DFT results

compound  symmetry  case  method  remark  result
CaNi2SiAs  No. 107  -  r²SCAN  -  density of states within about 0.4 eV of the Fermi level 0.594 states/eV per atom
BaIr2BP  No. 107  point defect B_P[0], 25 atoms/cell  r²SCAN+SOC  -  density of states within about 0.4 eV of the Fermi level 0.273 states/eV per atom
SnGeSe3  No. 162  point defect Bi_Sn, 1/6 substitution  r²SCAN+rVV10  doubtful: the cells may differ in a second way, such as a distortion that only some of them made, so their differences needn't come from the stated change  density of states within about 0.4 eV of the Fermi level 0.273 states/eV per atom
YB4  No. 127  point defect Ag_Y, 1/8 substitution  BEEF-vdW  -  density of states within about 0.4 eV of the Fermi level 0.137 states/eV per atom
AuAg2In  P4/mmm  neutral Au vacancy, 32-atom cell  GGA-PBEsol  -  density of states within about 0.4 eV of the Fermi level 0.313 states/eV per atom
B2 RuAl  No. 221  point defect Be_Al, with 12.5% beryllium  LDA (VWN)  doubtful  density of states within about 0.4 eV of the Fermi level 0.822 states/eV per atom
Zr3Ti5N8  F222  C substituting for N (site 2 of 5), 1 in 16  HSE  -  density of states within about 0.4 eV of the Fermi level 0.325 states/eV per atom
YScSe2  No. 123  point defect Cl_Se (next to 2 Sc and 4 Y), 1/16 substitution  r²SCAN+SOC  -  density of states within about 0.4 eV of the Fermi level 0.610 states/eV per atom
NaCu4S4  No. 164  -  SCAN  -  density of states within about 0.4 eV of the Fermi level 0.256 states/eV per atom
Fe6NiGaN2  No. 225  -  r²SCAN  -  density of states within about 0.4 eV of the Fermi level 0.779 states/eV per atom; spin polarisation near the Fermi level -72.85 %; largest spin moment on one atom 2.444 μB
HfPt3Se8  No. 164  point defect V_Pt[0] (site 2 of 2), 36 atoms/cell  r²SCAN+D3(BJ)  -  density of states within about 0.4 eV of the Fermi level 0.298 states/eV per atom
La3NiIn5  No. 157  -  r²SCAN+SOC  -  density of states within about 0.4 eV of the Fermi level 0.500 states/eV per atom
SrPt4Ge12  No. 204  point defect Au_Pt, with 25% gold  GGA-PBEsol  doubtful: the average over energy may be far from the value at the Fermi level itself, and can even change the other way  density of states within about 0.4 eV of the Fermi level 0.437 states/eV per atom
NiPt3Si8  Pm-3m  -  GGA-PBEsol  -  density of states within about 0.4 eV of the Fermi level 0.338 states/eV per atom; highest zone-centre vibration of the computed cell 409.1 cm⁻¹
Mo3S3I  No. 148  -  HSE  -  density of states within about 0.4 eV of the Fermi level 0.396 states/eV per atom
Ti2GaN  No. 194  point defect In_Ti, with 25% indium  r²SCAN+D3(BJ)-ATM  -  density of states within about 0.4 eV of the Fermi level 0.386 states/eV per atom
Y6SbP2S3  No. 2  point defect Se_S (site 2 of 2), 1/9 substitution  r²SCAN+D3(BJ)  -  density of states within about 0.4 eV of the Fermi level 0.304 states/eV per atom
orthorhombic RuB2  -  point defect Sn_Ru, 1/8 substitution  HSE  -  density of states within about 0.4 eV of the Fermi level 0.215 states/eV per atom
BaLaNi2As2  No. 164  point defect Sb_As, 1/8 substitution  GGA-PBEsol  -  density of states within about 0.4 eV of the Fermi level 0.669 states/eV per atom
HfNi2ZnAl4  No. 139  point defect V_Hf[0], 32 atoms/cell  r²SCAN+rVV10  -  density of states within about 0.4 eV of the Fermi level 0.373 states/eV per atom
CaTaAs2  No. 166  -  HSE12s  -  density of states within about 0.4 eV of the Fermi level 0.385 states/eV per atom
MgSc3Au2  P4/mmm  neutral Sc vacancy (13-fold site), 54-atom cell  LDA  -  density of states within about 0.4 eV of the Fermi level 0.951 states/eV per atom
Mn2FeSi  No. 139  point defect V_Mn[0] (next to 4 Fe and 4 Mn), 32 atoms/cell  r²SCAN  -  density of states within about 0.4 eV of the Fermi level 0.748 states/eV per atom; spin polarisation near the Fermi level -14.76 %; net spin moment of the cell 59.58 μB; largest spin moment on one atom 3.352 μB
permingeatite (Cu3SbSe4)  -  point defect Bi_Sb, 1/4 substitution  HSE  -  density of states within about 0.4 eV of the Fermi level 0.198 states/eV per atom